Computed values

Formula, Symmetry, System, Functional, Calculated band gap [eV]
tetragonal GeSi5, "I-4m2, No. 119", -0.75% isotropic strain within the (001) plane, HSE06@PBE, 1.07
Pt4B3, C2/c, on the lattice of Ni4B3, r2SCAN, 0.00